- Tl₃TaO₄ in I4̄3m: DFT (LDA) (remark: doubtful: it includes the strain energy of another functional's geometry) formation energy -1.64 eV atom⁻¹
- Cu₂BrCl in P4̄m2: PET-OMAD-S (machine-learned potential) mixing enthalpy with respect to F4̄3m CuBr and F4̄3m CuCl 3.211 meV atom⁻¹